Simulation summary

DFT (PBEsol) run on Au7Hg in No. 225 finished: magnetic moment per atom = 0.0 μB/atom
r2SCAN meta-GGA run on NiSi2Tm in No. 63 finished: B_0 = 138 GPa
band alignment in G0W0 (on r²SCAN's bands) run on orthorhombic InLaO3, (100) slab finished: G₀W₀ minimum band-edge margin for overall water splitting at neutral pH on the lowest-energy surface = 1.60 eV
r2SCAN meta-GGA run on As2MnO6 in No. 162 finished: volume per atom = 10 A^3/atom
HSE06 hybrid DFT run on Al4GeO8 in No. 12 finished: calculated E_g = 6.0 eV
r2SCAN meta-GGA run on ordered In1.5Ga0.5O3 in No. 206 finished: Wulff-averaged surface energy = 0.97 J m⁻², percentage of total facet area from the dominant form in the equilibrium morphology = 98 %, flatness of the equilibrium crystal shape = 1, elongation of the crystal's equilibrium form = 1, particle sphericity from the Wulff construction = 0.85, nanoparticle formation energy (size 5 nm) = -1.768 eV atom⁻¹
r2SCAN meta-GGA run on Bi3Ir3O11 in Pn-3 finished: volume per atom = 12 A^3/atom
r2SCAN meta-GGA run on BaPd2S4 in No. 11 finished: elastic shear modulus = 21 GPa, Young modulus = 56 GPa
r²SCAN+rVV10 run on RuTa4 in No. 87 finished: formation energy = -0.3 eV atom⁻¹
r²SCAN+rVV10 run on Ge2Se3 in No. 14 finished: volume per atom = 28 A^3/atom
r²SCAN+rVV10 run on C4CuN4Ni in No. 63 finished: magnetic moment per atom = 0.0 μB/atom
r2SCAN meta-GGA run on W4Re in Fmmm finished: magnetic moment per atom = 0.0 μB/atom